theta-Al2O3 by PBEsol -> ΔE_f -3.11 eV atom⁻¹; vs expt.: Al2O3 (χ): formation enthalpy = -397 kcal/mol (298 K)
Hf12Co3Pt (No. 202) by PBEsol -> ΔE_f -0.12 eV atom⁻¹
Zr6C3N (No. 5) by HSE06 -> ΔE_f -1.05 eV atom⁻¹
Nb5V3C3N5 (No. 156) by PBEsol -> ΔE_f -0.89 eV atom⁻¹
PbInGaO4 (No. 74) by LDA (remark: doubtful: it includes the strain energy of another functional's geometry) -> ΔE_f -1.76 eV atom⁻¹
1T-NbTe2 by LDA -> ΔE_f -0.44 eV atom⁻¹
SiTeI (C2/m) by rVV10 -> ΔE_f -0.30 eV atom⁻¹
InGa5Sb3Bi2As (No. 25) by PET-MAD-S 1.6 (machine-learned potential) -> ΔE_f -0.17 eV atom⁻¹